Ca-La-Pd compound Ca4LaPd15 (P4/mmm, tetragonal) by DFT-r2SCAN → bulk elastic modulus 111 GPa
TiCl2F2 (I41/a) by DFT-r2SCAN → bulk elastic modulus 10 GPa
LaCdAsSe (P3m1, trigonal) by r²SCAN+rVV10 → bulk elastic modulus 59 GPa
lanthanum ytterbium aluminum bromide (La2YbAlBr3) (P4/mmm, tetragonal) by r²SCAN+rVV10 → bulk elastic modulus 40 GPa
Li4PtAg4Sn3 (P3m1) by DFT-r2SCAN → bulk elastic modulus 74 GPa
AgBiO2 (R-3m) by DFT-r2SCAN → bulk elastic modulus 99 GPa
iron hafnium nitride (FeHfN2) (P3m1, trigonal) by DFT-r2SCAN → bulk elastic modulus 212 GPa
LaOI (P4/nmm) by DFT-r2SCAN → bulk elastic modulus 23 GPa
Ho2ScHfRe6Os2 (P3m1, trigonal) by DFT-PBEsol → bulk elastic modulus 243 GPa
ZrC8 (P6/mmm) by DFT-r2SCAN → bulk elastic modulus 216 GPa
cesium rubidium copper fluoride (Cs2RbCuF6) (Fm-3m, cubic) by r²SCAN+U → bulk elastic modulus 39 GPa
Rb2Sc6Se6S3 (P-31m) by DFT-r2SCAN → bulk elastic modulus 36 GPa
CaPb2O2Br2 (C2/m, monoclinic) by r²SCAN+rVV10 → bulk elastic modulus 30 GPa
W-Co-Ni-Al compound WCo5NiAl (P4/mmm, tetragonal) by DFT-r2SCAN → bulk elastic modulus 203 GPa
monoclinic InGaO3 by DFT-PBEsol → bulk elastic modulus 143 GPa
scandium vanadium oxide (Sc4V2O11) (P-1, triclinic) by r²SCAN+U → bulk elastic modulus 114 GPa
Li-Cu-Al compound LiCuAl (P-3m1, trigonal) by DFT-r2SCAN → bulk elastic modulus 81 GPa
cubic In2Ge2O7 by DFT-r2SCAN → bulk elastic modulus 229 GPa
Dy-Ni-Al compound Dy6Ni16Al7 (Fm-3m, cubic) by DFT-r2SCAN → bulk elastic modulus 124 GPa
Ba8Ru4TaW3O24 (Pm-3m) by DFT-r2SCAN → bulk elastic modulus 174 GPa
Co-Ni compound Co5Ni3 (Cmmm, orthorhombic) by DFT-r2SCAN → bulk elastic modulus 220 GPa
CsSbO3 (R-3, rhombohedral) by DFT-r2SCAN → bulk elastic modulus 30 GPa
sodium indium oxide (Na4InO) (F-43m, cubic) by DFT-r2SCAN → bulk elastic modulus 24 GPa
TaMoFeCoSi2 (Pmn21, orthorhombic) by r²SCAN+rVV10 → bulk elastic modulus 238 GPa